DFT results

| Formula | Space group | Case | Theory | Result |
|---|---|---|---|---|
| trigonal TiVSTe3 | P3m1, no. 156 | constrained to the TiTaSTe3 lattice | r2SCAN+rVV10 | density of electronic states g(E) within roughly 0.2 eV on either side of the Fermi level 0.579 states/eV per atom; spin polarisation of the electronic states near the Fermi level 52.17 %; maximum local spin moment 1.726 μB |
| tetragonal W2FeB2 | P4/mbm, no. 127 | - | DFT-PBEsol | density of electronic states g(E) within roughly 0.2 eV on either side of the Fermi level 0.501 states/eV per atom; spin polarisation of the electronic states near the Fermi level -43.47 %; maximum local spin moment 1.512 μB; orbital magnetic moment μ_L of the most magnetic species 0.106 μB |
| tetragonal ZnRhSi2 | P4/nmm, no. 129 | - | v2-sregTM | density of electronic states g(E) within roughly 0.2 eV on either side of the Fermi level 0.300 states/eV per atom |
| tetragonal BaAuZn2Ge | I4mm, no. 107 | - | DFT (LDA) | density of electronic states g(E) within roughly 0.2 eV on either side of the Fermi level 0.364 states/eV per atom |
| FeCo4Pt | F-43m | on the lattice of NbCo4Pt | TM | density of electronic states g(E) within roughly 0.2 eV on either side of the Fermi level 1.045 states/eV per atom; spin polarisation of the electronic states near the Fermi level -73.79 %; maximum local spin moment 2.935 μB |
| tetragonal ZrRh6Al | P4/mmm, no. 123 | - | DFT-r2SCAN | density of electronic states g(E) within roughly 0.2 eV on either side of the Fermi level 0.735 states/eV per atom |
| rhombohedral BaLa2Co | R-3m, no. 166 | - | AM05 | density of electronic states g(E) within roughly 0.2 eV on either side of the Fermi level 0.906 states/eV per atom; mean Fermi velocity ⟨v_F⟩ 3.118 10⁵ m/s |
| orthorhombic Mo3Ru3AgAl | Pmm2, no. 25 | sheared by +1.5% between the [010] and [001] axes | r2SCAN+rVV10 | density of electronic states g(E) within roughly 0.2 eV on either side of the Fermi level 0.895 states/eV per atom; strain energy 0.537 meV per atom; stress in shear 0.778 GPa |